Simulation summary

Q: What does r2SCAN give for a neutral Ag-on-Co antisite (next to 4 Ag, 6 Co and 2 Ni) in Co4Ni3Ag (space group P2/m) (32-atom cell)?
A: The mean outward relaxation of the nearest neighbours around the defect is 0.058 Å and the largest atomic shift in the host crystal is 0.098 Å.

Task: estimate the r2SCAN result for a neutral In-site vacancy (V_In) (site 1 of 4) in monoclinic In2GaP2As (space group #6) (24-atom cell).
Answer: mean outward relaxation of the nearest neighbours around the defect -0.107 Å and largest atomic shift in the host crystal 0.265 Å

Task: estimate the HSE06 result for a neutral O-site vacancy (V_O) (next to 1 Hf and 2 Sn) in tetragonal HfSn2GeO8 (space group #115) (24-atom cell).
Answer: mean outward relaxation of the nearest neighbours around the defect 0.037 Å and largest atomic shift in the host crystal 0.447 Å

Task: estimate the PBEsol result for a neutral Al-site vacancy (V_Al) in tetragonal Co3Ga2Al (space group #123) (24-atom cell).
Answer: mean outward relaxation of the nearest neighbours around the defect -0.029 Å and largest atomic shift in the host crystal 0.050 Å